Simulation summary

Formula; Symmetry; System; Method; Remark; ΔE_f [eV]
SnSi7; No. 11; point defect Cu_i^{×}, 32-atom cell, Si-rich; DFT (r2SCAN); -; 1.5
InGa3Al2P6; No. 5; point defect In_i^{×}, 36-atom cell, from the pure elements; DFT (LDA); doubtful: it includes the strain energy of another functional's geometry; 3.3
Al7P6As; No. 160; point defect Va_P^{×} (site 3 of 6), 56-atom cell, from the pure elements; DFT (PBEsol); -; 3.9
In3Ga2AlAs6; No. 6; point defect As_Ga^{×} (site 1 of 2), 24-atom cell, from the pure elements; hybrid DFT (HSE06); doubtful: it includes the strain energy of another functional's geometry; 2.2
CaMgZn2Al2; P-3m1; neutral Ca-on-Mg antisite, 36-atom cell, from the pure elements; DFT (PBEsol); -; -0.2
Ni2AlO4; No. 141; point defect B_i^{×}, 28-atom cell, from the pure elements; hybrid DFT (HSE06); doubtful: it includes the strain energy of another functional's geometry; -5.4
In8N3As5; No. 25; point defect Va_In^{×} (site 2 of 5), 32-atom cell, from the pure elements; DFT (PBEsol); doubtful; 3.2
CsK2CoO2; No. 139; point defect Va_Cs^{×}, 30-atom cell, from the pure elements; DFT (PBEsol); -; 0.4
Nb3Te2; No. 139; point defect Nb_Te^{×}, 25-atom cell, Te-rich; DFT (LDA); doubtful: it includes the strain energy of another functional's geometry; 3.5
TiNb14Al; P4/mmm; neutral Nb vacancy (site 4 of 5), 32-atom cell, from the pure elements; DFT (r2SCAN); -; 2.0
CaRh4P3; P4/mmm; neutral P vacancy (8-fold site), 32-atom cell, from the pure elements; DFT (PBEsol); -; 3.6
RuPtO4; No. 14; point defect Va_O^{×} (next to 2 Pt and 1 Ru), 24-atom cell, from the pure elements; DFT (r2SCAN); -; 2.6